Computed values

crystal	space group	case	theory	remark	result
magnesia	-	complex formed by a N-for-O substitution and a B-for-Mg substitution, charge +1, spin 1/2, about Cs symmetry, nucleus: Mg with 5 O at 1.99 to 2.18 Å, 1 N at 2.23 Å and 1 B at 2.46 Å, 2.23 Å from the atom with the most spin, mean of 2 alike	r2SCAN on HSE06 geometries	this charge is never the stable one	²⁵Mg quadrupolar coupling constant CQ 2.01 MHz; atomic spin population (Voronoi partitioning) 0.009 electrons
gaseous AuBr2	-	name: gold dibromide	CCSD(T)//ωB97X-D3(BJ)	-	AEA 4.43 eV
uncovered (110) face of molybdenum	-	band of the C-C stretch of CH bonded to two C and Co (the lower in wavenumber of 2 such; one mode per cell) at the reacting site after the step CoCp(CO)2 → Co(C5H5)(CO)* + CO*, 1.1 nm² surface cell	GGA-PBEsol	not checked against measurements; the product may have lower forms	out-of-plane IR intensity per cell 1.7 km/mol
reaction Ru(MeCp)2* + O* → Ru(cyclo[C(CH2)CHCHCHCH])(MeCp)* + OH* on Ru(0001) precovered with 7.5 O per nm²	-	supercell area of 1.59 nm²	harmonic transition-state theory on rev-vdW-DF2	this method missed its lab check on clean surfaces' barriers; may be too fast, as any rise to the separated fragments isn't counted	log10(kf/s⁻¹) at 200 °C, per site at unit coverages -3.4; log10(kf/s⁻¹) at 300 °C, per site at unit coverages -0.4; log10(kf/s⁻¹) at 400 °C, per site at unit coverages 1.6
rutile TiO2	P42/mnm	Ga on Ti's site next to a vacancy of O, charge +2, spin 1/2, about C1 symmetry, nucleus: O with 3 Ti at 1.90 to 2.01 Å, 2.77 Å from the atom with the most spin, mean of 2 alike	r2SCAN on HSE06 geometries	-	e²qQ/h for ¹⁷O 1.46 MHz; atomic spin population (Voronoi partitioning) 0.028 electrons
amorphous In-Zn-O with In:Zn = 1:3	-	In atom (with a share of the trapped electrons; neighbours O at 2.12, 2.15, 2.17 and 2.33 Å; nearest metal In at 2.86 Å; 2.04 Å from the defect) at an O vacancy (charge 0; the missing O was bonded to 3 In and 1 Zn; nearest metals In at 1.8 Å, In at 2.0 Å, Zn at 2.5 Å, In at 2.7 Å and In at 3.5 Å)	LAK ΔSCF on r2SCAN geometries	not checked against measurements; a learned potential made the glass; it may ionize in a larger cell	ΔBE(In 3d) relative to the In mean in the defect-free film -0.26 eV
gas-phase ligand exchange Ni(CH2CHCH2)Cp + Al(N(CH3)2)3 → Ni(N(CH3)2)Cp + Al(CH2CHCH2)(N(CH3)2)2	-	-	collision-limit rate theory on r2SCAN-D4//ωB97X-D3(BJ)	not checked against measurements; no saddle was found, and the real rate may be far lower; one step's saddle wasn't found in DFT; needs a change of spin, so may be far slower	upper-bound log10 k_inf (singlet pathway, T = 100 °C, k_inf in cm3 molecule-1 s-1) -26.7; upper-bound log10 k_inf (singlet pathway, T = 200 °C, k_inf in cm3 molecule-1 s-1) -22.5; upper-bound log10 k_inf (singlet pathway, T = 300 °C, k_inf in cm3 molecule-1 s-1) -19.8; upper-bound log10 k_inf (singlet pathway, T = 400 °C, k_inf in cm3 molecule-1 s-1) -17.9
bixbyite-phase In₂O₃(111) after hydroxylation, with 3.4 OH/nm² in bridging positions	-	O atom (in C9H21O3Ti; bonded to C and Ti, and to In of the surface; one of 2 alike) of the adsorbed product of the step O-H* + Ti(OiPr)4 → O-Ti(OiPr)3* + iPrOH, θ = 0.56 nm⁻²	HSE06 ΔSCF on r2SCAN+rVV10 geometries	its lab check passed, but had no case like this; the product may have lower forms	O 1s binding energy (referenced to the vacuum level of the adsorbate-free surface, calibrated to one measured line) 535.83 eV; EB(O 1s) − EB(substrate O 1s) 2.00 eV
decomposition of surface-bound C₂H₄ to surface-bound CH₂CH and hydrogen adatom on Ir(100)	-	-	optB88-vdW//rev-vdW-DF2	the same calculation in rev-vdW-DF2 missed its lab check	forward barrier Ea,fwd, referenced to the adsorbed reactant 0.45 eV; ETS − E(gas-phase reactant) -1.17 eV
Zn₄SeS₃	P4̄3m, No. 215	As-for-Zn substitution, alloy with ordered site occupancies, growth conditions best suited to forming the defect, μ_As − μ_As(elemental) = -0.01 eV, μ_Zn − μ_Zn(elemental) = -1.48 eV	r2SCAN with HSE06 band edges	not checked against measurements	formation energy for EF in the middle of the band gap 1.88 eV
tungsten(IV) selenide	-	tungsten recoil atom, 2H stacking, CN = 6 (Se), 150-atom cell, 0 K, cell parameters from r2SCAN+rVV10, launched in the [-1 0.5 0.5 0.29] direction, 24° off the nearest bond, miss distance 1.0 Å from the Se atom 2.3 Å in front, one MD trajectory, 35.7 eV PKA	r2SCAN molecular dynamics	-	PKA displacement magnitude Δr(t = 1056.88 fs) 5.30 angstrom; PKA displacement magnitude Δr(t = 1589.38 fs) 3.42 angstrom
(101) surface of α-cristobalite SiO₂ with a single-silanol density of 4.9 nm⁻²	-	C atom (in C12H30HfN3; bonded to 3 H and C; one of 6 alike) of the adsorbed product of the step O-H* + Hf(NEt2)4 → O-Hf(NEt2)3* + HNEt2, θ = 0.61 nm⁻²	PBEsol ΔSCF on r2SCAN+rVV10 geometries	not checked against measurements; the product may have lower forms	core-level C 1s binding-energy shift (relative to C bonded to 3 H and C in gaseous Hf(NEt2)4) -0.19 eV
the aqueous cleavage of the Si-Cl bond of SiH3-Cl by HF	-	3 further explicit waters, etchant at 1 mol/L, associative path	PBE0-D3(BJ)/SMD//B3LYP-D4	this method missed its lab check; no saddle was found, so a constrained structure stands in for it	G(TS2) − G(separated reactants) for the Si–Cl bond-breaking step at 25 °C 15.3 kJ/mol
amorphous Ga-Zn oxide (Ga:Zn = 1:2)	-	O atom (bonded to 2 Ga and 2 Zn; 2.92 Å from the defect) at an O vacancy holding one H (charge +1; as H on metal; the missing O was bonded to 1 Ga and 2 Zn; nearest metals Ga at 1.7 Å, Zn at 1.9 Å, Zn at 3.3 Å, Zn at 3.3 Å and Ga at 3.3 Å)	LAK on r2SCAN geometries	such values missed their lab check; a learned potential made the glass	oxygen-17 quadrupolar coupling C_Q -4.88 MHz
C-type yttrium(III) oxide	-	complex formed by a Hf-for-Y substitution and a Ca-for-Y substitution, lowest formation energy configuration for each q	r²SCAN	the supercell may bias an open shell's anisotropy; unreliable, as a carrier is only weakly bound; not checked against measurements	min. slope of formation energy vs. (001) biaxial tensile strain across orientational variants of the defect, q = -1, EF = VBM 24 meV/%; upper bound over defect orientations of the formation energy change per unit tensile biaxial strain in the (001) plane, charge -1, Fermi level at VBM 35 meV/%; lowest slope of formation energy vs. tensile strain among defect orientations, uniaxial stress along [110], charge -1, Fermi level at the valence band maximum -3 meV/%; formation energy change per unit tensile strain under [110] uniaxial stress, highest value over orientations, q = -1, EF at the valence band maximum 27 meV/%
zinc(II) oxide	-	Cu-for-Zn substitution, total magnetization (μB): 2 for q = +1, 1 for q = 0	r2SCAN + one-dimensional multiphonon theory with HSE06 coupling	from an extrapolated curve; such values missed their lab check badly, and real capture can be far faster	hole trapping cross-section at 300 K, direct multiphonon mechanism, trap charge 0 before capture 8.4e-16 cm²
hydroxyl-covered (0001) face of alpha-Al₂O₃ with 15.3 bridged OH groups/nm²	-	band of the antisymmetric C-H stretch of CH3 bonded to N (the lower in wavenumber of 2 such; 2 modes per cell) at the reacting site before the step O-H* + O-SiMe2(NMe2)* → (O)2SiMe2* + HNMe2 (earlier: SiMe2(NMe2)2 binds at O-H and loses NMe2 as HNMe2), 1.4 nm² surface cell	GGA-PBEsol	-	average length of the stretching bonds 1.109 angstrom
β-trisilicon tetranitride	P6₃/m, No. 176	Tc-for-Si substitution, total magnetization (μB): 2 for q = -5, 1 for q = -6	r²SCAN	an unsure charge correction; this method missed its lab check	charge-state transition level (5-/6-) referenced to the VBM 4.91 eV; charge-state transition level (5-/6-) under the CBM 0.08 eV
3C-SiC(001)-2x1, H-covered except at the site	-	reaction SiH2(g) + CH3* → CH2(SiH3)* (insertion in a surface bond) at a surface Si atom, with an H-terminated Si neighbour, 1.52 nm² supercell	r2SCAN+rVV10	not checked against measurements	activation energy from the adsorbed state 0.57 eV; activation energy for the back reaction 2.94 eV
Si–Si bond scission by OH⁻ in water for the silicon model cluster SiH(SiH₃)₂–SiH₃	-	no extra explicit waters, [etchant] = 1 mol/L, by an associative mechanism	ωB97M-V/C-PCM//B3LYP-D4	this method missed its lab check; with so few waters the barrier may be far off	free energy of activation ΔG_act (25 °C, max. rise from reactants or any prior minimum) 24.9 kJ/mol; base-10 logarithm of the per-bond Eyring rate in s⁻¹ at 25 °C and an etchant concentration of 1 mol L⁻¹ 8.4
H-terminated Si₀.₅Ge₀.₅(100)-(2×1) with one H per dimer atom	-	etch step (*Ge)(*Si)GeF2 + HF(g) → (*Si)GeF3 + *GeH (HF breaking the Ge-Ge back bond; once the site has reacted with 1 HF), at the Ge that loses its 2.43 Å bond, starting from F at 1.75 and 1.77 Å, Si at 2.39 Å and Ge at 2.43 Å, 1.22 nm² surface cell	HSE06-D3(BJ)//r2SCAN+rVV10	r2SCAN+rVV10 missed its lab check on barriers; one random arrangement of the alloy	activation energy from the adsorbed state 2.12 eV; transition-state energy minus the sum of the isolated reactant energies 1.72 eV; energy barrier for the reverse reaction 1.59 eV
aqueous scission of the Si-Si bond in SiF₂-Si by OH⁻ together with N(CH₃)₄⁺ on the edge of a 10-atom silicon cage terminated with H, a cluster model of Si (100)	-	microsolvated by 3 additional H2O, c(preassociated etchant) = 1 mol/L, associative path	ωB97M-V/C-PCM//B3LYP-D4	this method missed its lab check; the change with temperature is unreliable; rough, as its top isn't a saddle	log10 of the pseudo-first-order Eyring rate constant per bond in s⁻¹ at 80 °C and 1 mol/L preassociated etchant 5.4
metallic rhodium	Fm3̄m, No. 225	freestanding 1.21-nm-thick (110)-oriented thin film, 9 atomic layers thick, top surface covered by an ordered fluorine overlayer at 9.8 atoms nm⁻²	r²SCAN	magnetic here, unlike the bulk, perhaps spuriously	relaxed d_1,2 (top layer = 1) 1.342 angstrom; relaxed d_2,3 (top layer = 1) 1.301 angstrom; relaxed d_3,4 (top layer = 1) 1.388 angstrom
diamond-cubic Ge	Fd-3m	Li on Ge's site	DD-RSH-CAM	-	closest lithium–germanium distance, charge state -1 2.31 angstrom; Li dopant offset from the lattice site at q = -1 0.34 angstrom; closest lithium–germanium distance, charge state -2 2.31 angstrom; Li dopant offset from the lattice site at q = -2 0.36 angstrom; closest lithium–germanium distance, charge state -3 2.25 angstrom; Li dopant offset from the lattice site at q = -3 0.33 angstrom
wurtzite ZnO with Y on 8.33% of the cation sites and compensating vacancies on 4.17% of the cation sites	-	stress-free, one quasi-random Zn42Y4O48 cell, uniform polarization reversal through the layered hexagonal structure	LDA	not checked against measurements	polarization reversal barrier 119.7 meV per formula unit; end-point energy difference of the switching path (final minus initial) at fixed dopant arrangement -0.4 meV per formula unit
Ni(CH2CHCH)Cp adsorbed on Al-terminated NiAl(100)	-	-	RPBE//rev-vdW-DF2	the same calculation in rev-vdW-DF2 missed its lab check	formation energy relative to Ni(s), CH₄(g) and H₂(g) 8.78 eV
gaseous MoOCl4	-	name: tetrachlorooxomolybdenum	G0W0@ωB97X-D3(BJ)//ωB97X-D3(BJ)	not checked against measurements	binding energy of the occupied level numbered 13 from the HOMO, degenerate sets counted once 30.0 eV
Si₃₀B₈O₇₂ glass (a borosilicate with cation ratio B:Si = 4:15)	-	reaction Si-O + HCl → Si-Cl + H-O of one molecule with one Si-O bond, attack on Si bonded to 4 O, cleaving one typical 1.62 Å bond to O that bridges 2 Si at 151°	r2SCAN+rVV10	the glass is a bond-switching model; rough, as the saddle's unstable mode wasn't resolved	zero-point correction to ETS, with the free gas and the empty glass as reference 0.09 eV
crystalline InGaZnO₄ (R3m) containing 7.7×10²⁰ cm⁻³ of substitutional Sn on 6.25% of the Zn positions	-	gallium and zinc occupying different crystal layers, neutral dopant superlattice, r2SCAN cell parameters of the undoped host, SOC excluded	LAK on r2SCAN geometries	not checked against measurements; one dopant per cell can't show mixed charge states	number of conduction electrons per impurity atom 2
InAl₃As₄	P4̄3m, No. 215	Cd-for-Al substitution, ordered alloy	DD-RSH-CAM	-	closest cadmium–arsenic distance, charge state 0 2.60 angstrom; Cd dopant offset from the lattice site at q = 0 0.07 angstrom
amorphous 1:4:1 indium-gallium-zinc oxide	-	O atom (bonded to 2 In and 2 Ga; 3.70 Å from the defect) at interstitial H (charge -1; as H on metal; nearest metals Ga at 1.6 Å, Zn at 1.8 Å, Ga at 2.8 Å, Ga at 2.9 Å and Ga at 3.0 Å)	LAK on r2SCAN geometries	such values missed their lab check; a learned potential made the glass; usually not the lowest form at this charge	oxygen-17 quadrupolar coupling C_Q -1.60 MHz
B_Ge at a Ge dangling bond with two Ge and one O back-bonds near the Ge(001)/HfO₂ interface	-	0.3 Å from the bottom HfO₂/Ge(001) interface (interface 2), on the Ge side	r²SCAN	one site in one model; not checked against measurements	passivation reaction energy (negative if exothermic) exchanging atoms with α-rhombohedral B and Ge (Fermi level at mid-gap of Ge) 0.22 eV